## Al3P2As (P3m1, #156), -3.6% isotropic strain within the (0001) plane
DFT (PBEsol) results
lowest optical phonon at the zone centre (negative if imaginary): 69.61 cm⁻¹
mean electronic relative permittivity: 8.709

## Mg2CuAuSi2 (F222, #22)
MACE-MPA-0 (machine-learned potential) results
formation energy: 0.0 eV/atom

## rock-salt ZnS (Fm-3m)
r2SCAN meta-GGA results
energy relative to the P63mc structure: 312.8 meV/atom

## A-lanthana
PBEsol0 results
computed smallest direct gap: 6.147 eV
experiment: La2O3 (C-form, Ia-3): optical gap 5.6 eV (film, onset of strong absorption, UV absorption edge)

## Al2LuLaO6 (I-42m, #121), [001] axis strained uniaxially by +3.6%
DFT (PBE) results
hole mass (harmonic mean over directions): 0.931 m_e
energy relative to the unstrained cell: 10.59 meV/atom
uniaxial stress, positive in tension: 8.773 GPa

## 2H-chromium diselenide, biaxially strained by +2% in the (0001) plane, cell otherwise fixed
rev-vdW-DF2 results
mean distance to the nearest neighbour: 2.442 Å
shortest distance from Cr to its first shell of neighbours: 2.442 Å
longest distance from Cr to its first shell of neighbours: 2.442 Å

## CdHg2STe2 (Imm2, #44)
DFT (PBEsol) results
formation energy: -0.2 eV/atom

## Co2RhNi (P3m1, #156)
revPBE results
magnetic moment: 1.2 μB/atom